First-principles data

Calculations on tetragonal MoNi6Ga [P4/mmm] with r²SCAN yield a minimum molybdenum–nickel bond distance d_min of 2.52 Å, a minimum nickel–gallium bond distance d_min of 2.52 Å and a nearest-neighbour Ni–Ni distance of 2.52 Å.

Calculations on Tl5YTe4 [C2/m] with r2SCAN+rVV10 yield a minimum yttrium–tellurium bond distance d_min of 3.06 Å, a minimum thallium–tellurium bond distance d_min of 3.17 Å and a nearest-neighbour Tl–Tl distance of 3.43 Å.